First-principles data

Calculations on the initial uptake of HfCl4 after the inhibitor acetylacetone (enol) (100 Pa; a full layer wherever it stays) on disordered RuO2 layer on Ru(0001), with 3.8 OH per nm² (a model of ruthenium's native oxide) versus amorphous SiO2 with 4.1 OH per nm² (precursor at 10 Pa) with transition-state theory on r2SCAN+rVV10 (no better than guessing on published processes) (remark: this method missed its lab check on sticking probabilities; first steps on ideal surfaces, not a film's selectivity; one patch of a glass that a learned potential made; the slab has a lower form; this approach missed its lab check on selectivity; uptake on oxidised Ru is rough) yield a log10(rate on oxidised Ru / rate on SiO2) at 150 °C of 0.0, a log10(rate on oxidised Ru / rate on SiO2) at 250 °C of 0.0 and a log10(rate on oxidised Ru / rate on SiO2) at 350 °C of 0.0.